Simulation summary

formula; case; functional; remark; result
hydroxylated (0001) surface of α-Al2O3 with a bridging OH density of 15.3 nm⁻²; "reaction (O)2Al(OiPr)* + H2O → (O)2Al(OH)* + iPrOH (co-reactant's ligand exchange; following O-H* + AlMe2(OiPr) → O-AlMe(OiPr)* + CH4 and then O-H* + O-AlMe(OiPr)* → (O)2Al(OiPr)* + CH4; the grafted Al is bonded to one Al, two O and one OH of the surface), 1.37 nm² supercell"; r2SCAN+rVV10; not checked against measurements; "E_ads before reaction (negative = bound) -0.83 eV; reaction energy after desorption of the gaseous product, relative to the separated reactants 0.15 eV; reaction energy from separated reactants to adsorbed products, before desorption -0.59 eV; energy cost of desorbing the gaseous product from the surface 0.74 eV"
pristine Mo(110); ordered monolayer of the phosphonic acid C6H6F9O3P (R-PO(OH)2 → RPO3H* + ½ H2, R = 1H,1H,2H,2H-perfluorohexyl); rev-vdW-DF2; this kind of calculation missed its lab check; optimal packing density among 2.38, 2.86 and 3.58 (lowest energy per molecule) 2.38 molecules/nm²